Within r²SCAN+rVV10, the etch step H(g) → H (on the site's neighbour Ge), with the surface's Ge-Ge parted (the first reaction of H• near the Ge-Ge back bond of (*Ge)3GeH) on Ge(111), with one H on each top Ge atom (1.25 nm² cell) is found to have a shift in the cell's outward dipole moment in the adsorbed-product state, referenced to the surface before the step of -0.10 e Å.